{"compound": "In2GaN3", "space_group": "P-4m2", "method": "r²SCAN0", "calculated smallest direct gap [eV]": 1.987}
{"compound": "In3GaAs2Sb2", "space_group": "Pmm2", "system": "+3% biaxial strain parallel to (001)", "method": "PET-OMat-S (machine-learned potential)", "energy difference ΔE with respect to the unstrained lattice [meV atom⁻¹]": 10.10, "⟨σ∥⟩ (tension positive) [GPa]": 1.671}
{"compound": "HgPb3Se2Te2", "space_group": "R3m", "method": "HSE06", "calculated energy band gap [eV]": 0.97}
{"compound": "OsAlO4", "space_group": "P21/c", "method": "r²SCAN", "remark": "doubtful", "E_form [eV/atom]": -1.98}